Computed values

With r²SCAN, we obtain for Th3O5F2 in R-3m a formation energy per atom of -4.23 eV per atom.

With r²SCAN, we obtain for Be₂ZnAs₂ in P-3m1 a formation energy per atom of -0.11 eV per atom.